Simulation summary

compound & space group & method & remark & VPt$_3$–VFe$_3$ mixing energy (I4/mmm endmembers as reference) [meV/atom] \\
\hline
V2Fe3Pt3 & C222 & MACE-MPA-0 (machine-learned potential) & doubtful: the cell and its end members may not have kept one structure & -97.08 \\